## TaNiCo4 (space group F-43m), on the lattice of TaIrCo4
r²SCAN results
density of electronic states g(E) within roughly 0.2 eV on either side of the Fermi level: 1.149 states/eV per atom
degree of spin polarisation around EF: -59.82 %
maximum atom-resolved spin moment: 1.812 Bohr magnetons

## hexagonal TiZnIn (space group P6₃/mmc, no. 194)
PBEsol+DMFT results
maximum long-time d-shell magnetic moment in the paramagnetic phase: 0.274 Bohr magnetons
largest instantaneous d-electron local moment: 1.750 Bohr magnetons
quasiparticle mass enhancement 1/Z: 1.284

## tetragonal TaW₂Re₄ (space group I4mm, no. 107)
SCAN+rVV10 results
ΔEf: 0.00 eV per atom

## tetragonal Nb₂TaAu₂ (space group I4/mmm, no. 139)
HSE results
ΔEf: -0.17 eV per atom

## B4PAsSb2 (space group Pmm2)
PET-MAD-S 1.6 (machine-learned potential) results
mean atomic volume: 15.2 Å3/atom

## orthorhombic Ag₂HgSnS₂Se₂ (space group Amm2, no. 38)
B3PW91 results
reflectance R at λ = 589 nm: 24.52 %
refractive index n (λ = 589 nm): 2.890
refractive index n (λ = 193 nm): 2.179
imaginary part of the refractive index at 193 nm: 1.349

## triclinic C₆H₆AlIO₂ (space group P1̄, no. 2), at 0.5 GPa
HSE06+D3 results
theoretical min. direct gap: 4.132 eV

## CoNi3Se4 (space group P-43m), -1.5% biaxial strain in the (110) plane
r²SCAN results
net spin moment: 0.18 Bohr magnetons per atom